DFT results

crystal	symmetry	case	method	cell volume per atom [Å^3/atom]
half-Heusler TiIrSb	-	-	AM05	18.9
Zr3S4Te2	P-3m1	-1% biaxial strain in the (0001) plane	r2SCAN+rVV10	25.1